Ir1 Sb1 Sc1 (Pnma, #62) was studied in r2SCAN, where its electrons per atom (filled shells, Sc 3d) equals 1.9, its band centre from the Fermi level (filled shells, Sc 3d) equals -2.19 eV, its electrons per atom (filled shells, Ir 5d) equals 8.3, its band centre from the Fermi level (filled shells, Ir 5d) equals -2.92 eV, its electrons per atom (filled shells, Sb 5s) equals 1.5 and its band centre from the Fermi level (filled shells, Sb 5s) equals -10.67 eV. Fe4 O9 Ta2 (Cc, #9) was studied in r2SCAN+U, where its electrons per atom (filled shells, Fe 3d) equals 6.2, its band centre from the valence band top (filled shells, Fe 3d) equals -3.57 eV, its electrons per atom (filled shells, Ta 5d) equals 2.4, its band centre from the valence band top (filled shells, Ta 5d) equals -5.63 eV, its electrons per atom (filled shells, O 2p) equals 5.1 and its band centre from the valence band top (filled shells, O 2p) equals -4.44 eV. Within r2SCAN, Nb2MoRu (P4/mmm) is found to have an electrons per atom (filled shells, Nb 4d) of 4.0, a band centre from the Fermi level (filled shells, Nb 4d) of -2.89 eV, an electrons per atom (filled shells, Mo 4d) of 5.3, a band centre from the Fermi level (filled shells, Mo 4d) of -2.42 eV, an electrons per atom (filled shells, Ru 4d) of 7.2 and a band centre from the Fermi level (filled shells, Ru 4d) of -3.23 eV. Cd3 K2 Te4 (Pnma, #62) was studied in r2SCAN+rVV10, where its electrons per atom (filled shells, Te 5p) equals 5.1 and its band centre from the valence band top (filled shells, Te 5p) equals -1.54 eV. MnCu5Au6 (P2/m) was studied in r2SCAN, where its electrons per atom (filled shells, Mn 3d) equals 5.5, its band centre from the Fermi level (filled shells, Mn 3d) equals -3.54 eV, its electrons per atom (filled shells, Cu 3d) equals 9.8, its band centre from the Fermi level (filled shells, Cu 3d) equals -2.53 eV, its electrons per atom (filled shells, Au 5d) equals 9.7 and its band centre from the Fermi level (filled shells, Au 5d) equals -4.94 eV. La5 Rh2 Sb1 (I4/mcm, #140) was studied in r2SCAN, where its electrons per atom (filled shells, La 5d) equals 2.1, its band centre from the Fermi level (filled shells, La 5d) equals -1.92 eV, its electrons per atom (filled shells, La 4f) equals 0.2, its band centre from the Fermi level (filled shells, La 4f) equals -1.72 eV, its electrons per atom (filled shells, Rh 4d) equals 8.3 and its band centre from the Fermi level (filled shells, Rh 4d) equals -2.53 eV. Within r2SCAN+rVV10, C14H14N4S4 (C2/c) is found to have an electrons per atom (filled shells, S 3p) of 3.8 and a band centre from the valence band top (filled shells, S 3p) of -3.31 eV. Cu1 Y1 Zr2 (P4mm, #99) was studied in r2SCAN, where its electrons per atom (filled shells, Y 4d) equals 2.2, its band centre from the Fermi level (filled shells, Y 4d) equals -1.53 eV, its electrons per atom (filled shells, Zr 4d) equals 3.1, its band centre from the Fermi level (filled shells, Zr 4d) equals -1.50 eV, its electrons per atom (filled shells, Cu 3d) equals 9.7 and its band centre from the Fermi level (filled shells, Cu 3d) equals -3.44 eV. B1 Cs1 Fe1 H1 O9 P2 (P2_1/c, #14) was studied in r2SCAN+U, where its electrons per atom (filled shells, B 2p) equals 1.1, its band centre from the valence band top (filled shells, B 2p) equals -6.67 eV, its electrons per atom (filled shells, P 3p) equals 1.1, its band centre from the valence band top (filled shells, P 3p) equals -5.26 eV, its electrons per atom (filled shells, O 2p) equals 5.1 and its band centre from the valence band top (filled shells, O 2p) equals -3.03 eV. Within r2SCAN, S4 Se1 Si3 Y8 (R-3m, #166) is found to have an electrons per atom (filled shells, Y 4d) of 2.0, an electrons per atom (filled shells, Si 3p) of 3.2, a band centre from the Fermi level (filled shells, Si 3p) of -1.83 eV, an electrons per atom (filled shells, Se 4p) of 4.6, a band centre from the Fermi level (filled shells, Se 4p) of -4.70 eV and an electrons per atom (filled shells, S 3p) of 4.7. Cr1 Ni1 Pt3 (Cmcm, #63) was studied in r2SCAN, where its electrons per atom (filled shells, Cr 3d) equals 4.9, its band centre from the Fermi level (filled shells, Cr 3d) equals -2.17 eV, its electrons per atom (filled shells, Ni 3d) equals 8.7, its band centre from the Fermi level (filled shells, Ni 3d) equals -2.00 eV, its electrons per atom (filled shells, Pt 5d) equals 9.0 and its band centre from the Fermi level (filled shells, Pt 5d) equals -3.69 eV. Within r2SCAN+rVV10, C8H20Cl2N2O3Pt (P-1) is found to have an electrons per atom (filled shells, C 2p) of 2.9, a band centre from the valence band top (filled shells, C 2p) of -4.62 eV, an electrons per atom (filled shells, O 2p) of 4.8, a band centre from the valence band top (filled shells, O 2p) of -3.14 eV, an electrons per atom (filled shells, Cl 3p) of 5.5 and a band centre from the valence band top (filled shells, Cl 3p) of -1.56 eV. Within r2SCAN, Ge2 La1 Mg1 Mn1 (I-4m2, #119) is found to have an electrons per atom (filled shells, La 5d) of 2.3, a band centre from the Fermi level (filled shells, La 5d) of -2.53 eV, an electrons per atom (filled shells, La 4f) of 0.2, a band centre from the Fermi level (filled shells, La 4f) of -1.75 eV, an electrons per atom (filled shells, Mn 3d) of 5.6 and a band centre from the Fermi level (filled shells, Mn 3d) of -3.39 eV. Within r2SCAN, Ge1 Y2 (Cmcm, #63) is found to have an electrons per atom (filled shells, Y 4d) of 2.0, a band centre from the Fermi level (filled shells, Y 4d) of -1.72 eV, an electrons per atom (filled shells, Ge 4s) of 1.4, a band centre from the Fermi level (filled shells, Ge 4s) of -8.49 eV, an electrons per atom (filled shells, Ge 4p) of 3.2 and a band centre from the Fermi level (filled shells, Ge 4p) of -2.29 eV. Within r2SCAN, TaNb12Pd3 (Pmmm) is found to have an electrons per atom (filled shells, Ta 5d) of 3.9, a band centre from the Fermi level (filled shells, Ta 5d) of -1.90 eV, an electrons per atom (filled shells, Nb 4d) of 4.2, a band centre from the Fermi level (filled shells, Nb 4d) of -2.01 eV, an electrons per atom (filled shells, Pd 4d) of 9.0 and a band centre from the Fermi level (filled shells, Pd 4d) of -3.95 eV. Ga1 O6 Ta1 V1 (P4_2nm, #102) was studied in r2SCAN+U, where its electrons per atom (filled shells, V 3d) equals 2.9, its band centre from the valence band top (filled shells, V 3d) equals -3.06 eV, its electrons per atom (filled shells, O 2p) equals 4.9 and its band centre from the valence band top (filled shells, O 2p) equals -3.28 eV.